Computed values

Formula	Symmetry	Case	Functional	Remark	Result
GaSbSeTe₂	Imm2	+1.5% uniaxial strain along [001]	DFT-PBEsol	-	strain energy 1.048 meV/atom; stress along the uniaxial loading direction (positive for tension) 0.924 GPa
IrCuF₈	Imm2	-1.5% uniaxial strain along [100]	DFT-PBEsol	-	total magnetic moment per atom 0.20 μ_B/atom
YInAlN₃	Imm2	-	GLLB-SC	-	calculated electronic band gap 2.75 eV
InAlO3	R32	+1.5% uniaxial strain along [1-100]	DFT (LDA)	-	electron effective mass m* 0.26 m_0
La₄HfZr₂O₁₂	R-3	+2% uniaxial strain along [11-20]	DFT-PBEsol	-	calculated minimum direct band gap 3.918 eV
HgZn2SeTe2	P3m1	at 6 GPa	Stillinger-Weber (force field)	-	lowest zone-center optical phonon frequency (negative if imaginary) 44.71 1/cm
monoclinic titanium monoxide	-	+1% biaxial strain in the (001) plane	DFT-r2SCAN	-	calculated electronic band gap 0.00 eV
HfSeTe	-	freestanding sheet, +2.4% biaxial strain in its plane	DFT-PBE	-	electron affinity 4.72 eV
Ge₃Sc₂Se₃Te₃	C2/m	-	DFT-PBE	-	mean atomic volume 26.3 Å³ per atom
AgCuAl₃	P3m1	-	DFT-PBEsol	-	mean density of states in a window of roughly ±0.2 eV centred on EF 0.289 states/eV per atom; polarization-averaged intraband plasma energy 6.046 eV; ħω_p,ab 6.225 eV; c-axis Drude plasma frequency 5.672 eV; ρ × λ (directional average) 12.80 10⁻¹⁶ Ω m²; ab-plane ρ × λ 12.39 10⁻¹⁶ Ω m²
ReB2-type tungsten diboride	-	-	DFT-PBEsol	-	formation energy -0.39 eV per atom
SnSiO₄	Pc	-1% biaxial strain in the (001) plane	DFT (LDA)	-	strain energy 0.940 meV/atom; mean biaxial stress (tension positive) -0.629 GPa
TaIr₃O₈	Cmmm	-	DFT-PBEsol	doubtful: it includes the strain energy of another functional's geometry	formation energy -1.37 eV per atom
Al₂NP	P-6m2	-	PBE+D3(BJ)	doubtful: it relaxed to a cell whose proportions differ from the given one's by over 8%	mh* (harmonic average over directions) 1.207 m_0
Pb₃Ti₂O₇	I4/mmm	-	DFT-PBE	-	electron effective mass m* 0.69 m_0
Si₅GeP₈	Cc	-	DFT-PBE	-	mean atomic volume 20.9 Å³ per atom
BaCaTi2O6	P4/mmm	-	RPBE	doubtful	mh* (harmonic average over directions) 1.204 m_0
SnGeBi₄S₈	C2/m	-	RPBE	doubtful: it includes the strain energy of another functional's geometry	formation energy -0.25 eV per atom
La2Y2Si3	P-6m2	at 4.5 GPa	DFT-PBE	-	mean density of states in a window of roughly ±0.2 eV centred on EF 0.934 states/eV per atom
OsFeSb₃As	Pm	+3% uniaxial strain along [010]	DFT-PBEsol	-	mean atomic volume 19.5 Å³ per atom
BaSc₂TiO₆	R32	at 5 GPa	DFT-PBE	-	unit-cell edge length a 5.595 Å; lattice parameter c 14.32 Å; density 4.761 g/cm3; mean NN distance 1.979 Å; min. Ti–1NN distance 1.837 Å; maximum distance from Ti to its first-shell neighbors 1.837 Å
MgCd₄Se₅	I-4m2	+2% uniaxial strain along [110]	vdW-DF-cx	-	calculated minimum direct band gap 0.913 eV
GeSb₂O₆	P-31m	-	DFT-PBEsol	-	formation energy -1.38 eV per atom
Sr₃CdF₈	Pm-3m	-	DFT-PBE	-	lowest zone-center optical phonon frequency (negative if imaginary) -65.69 1/cm; mean electronic dielectric constant ε∞ 2.352; isotropically averaged refractive index n(λ → ∞) 1.534; optical anisotropy Δn (ne − no) 0.000